Simulation summary

A Ga atom (neighbours O at 1.83, 1.86 and 1.89 Å; H at 1.54 Å; nearest metal Ga at 3.06 Å; 1.54 Å from the defect) at interstitial H (charge -1; as H on metal; nearest metals Ga at 1.5 Å and In at 3.3 Å) in a-InGaZnO₄ at a low density of 4.75 g/cm³ was studied in HSE06 on r2SCAN geometries (remark: such values missed their lab check; a learned potential made the glass; usually not the lowest form at this charge), where its ⁷¹Ga quadrupolar coupling constant C_Q equals -30.6 MHz and its electric field gradient asymmetry parameter equals 0.57.